First-principles data

compound & symmetry & system & functional & remark & result \\
\hline
Hg$_{2}$Te$_{3}$Zn & P3m1 & - & DFT (LDA) & doubtful: it includes the strain energy of another functional's geometry & formation energy from the elements -0.2 eV atom⁻¹ \\
PdTa & P4/mmm & - & DFT (PBEsol) & - & formation energy from the elements -0.3 eV atom⁻¹ \\
Cu2Au2InSb & Imm2 & - & PET-MAD-S 1.6 (machine-learned potential) & - & formation energy from the elements 0.0 eV atom⁻¹ \\
Sc4CoPd2Zn & R-3m & - & hybrid DFT (HSE06) & - & theoretical VBM–CBM gap 0.0 eV \\
HfSSe & - & neutral point defect v$_{Hf}$ (next to 2 S and 4 Se) in a sheet, supercell size: 36 atoms & HISS+SOC & - & electron affinity χ 4.9 eV \\
ordered Cd$_{0.75}$Zn$_{0.25}$S$_{0.5}$Se$_{0.5}$ & Cmm2 & point defect P$_{Se}$, 1 of 8 replaced & DFT (PBEsol) & - & substitutional energy 2.0 eV \\
HfZrGa2 & I41md & (110) surface, 6.8 Å film & DFT (LDA) & - & near-Fermi-level density of states (DOS, window half-width ≈ 0.2 eV) 0.900 states/eV per atom \\
B$_{3}$W$_{4}$ & C2/m & (010) face, t$_{film}$ = 7.7 Å & hybrid DFT (HSE06) & - & theoretical VBM–CBM gap 0.0 eV \\
Nb$_{2}$Rh$_{3}$Zn & P4/mmm & (110) face, t$_{film}$ = 4.1 Å & DFT (PBEsol) & doubtful & near-Fermi-level density of states (DOS, window half-width ≈ 0.2 eV) 0.760 states/eV per atom \\
BaZn2Sb2 & Pnma & (010) surface, 9.0 Å film & EV93 & - & electron affinity χ 2.5 eV \\
BiGa$_{2}$P & I$\bar{4}$2d & (110) face, t$_{film}$ = 4.2 Å & hybrid DFT (HSE06) & - & valence band maximum below the vacuum level 5.3 eV \\
MgNi$_{4}$Sc & F$\bar{4}$3m & - & r2SCAN+rVV10 & - & near-Fermi-level density of states (DOS, window half-width ≈ 0.4 eV) 0.785 states/eV per atom \\
2H-silver aluminate & - & point defect Sb$_{Ag}$, 1 of 8 replaced & DFT (r2SCAN) & - & substitutional energy 0.1 eV \\
Au$_{2}$Pd$_{3}$Sn$_{2}$ & C2/m & - & PET-OMAD-S (machine-learned potential) & - & wavenumber of the lowest-lying optical phonon at the Brillouin zone centre (negative if imaginary) 51.33 1/cm \\
AsCdPSn & P1 & point defect S$_{P}$, 1 of 10 replaced & hybrid DFT (HSE06) & doubtful: it includes the strain energy of another functional's geometry & substitutional energy 0.0 eV \\
Al$_{2}$MnV & F$\bar{4}$3m & (110) face, t$_{film}$ = 8.3 Å & DFT (LDA) & doubtful: it includes the strain energy of another functional's geometry & surface energy 2.7 J m⁻² \\